Ru→Ni substitution (Ru in place of Ni) at the Σ3 (112)[1-10] symmetric tilt GB in CsCl-structure NiAl, Ni-site substitution at the site of greatest compression, GB area per solute 0.80 nm² by DFT (r2SCAN) (remark: not checked against measurements) => segregation energy from a substitutional site in bulk NiAl (negative if bound) -0.06 eV